DFT results

Calculations on a surface P atom (bonded to 3 In, and to Al of the adsorbate; 0.1 Å below the adsorbate-free surface's top heavy atom; one of 2 alike) beside the adsorbed product of the step AlMe3 → AlMe2* + Me* on pristine InP (110) facet (coverage 0.68 per nm²) with HSE06 ΔSCF on r2SCAN+rVV10 geometries (remark: its lab check passed, but had no case like this; the product may have lower forms) yield a P 2p3/2 binding energy (referenced to the vacuum level of the adsorbate-free surface, calibrated to one measured line) of 133.31 eV and a phosphorus 2p3/2 core-electron binding energy shift (ΔCEBE) from the same level in the substrate of -0.03 eV.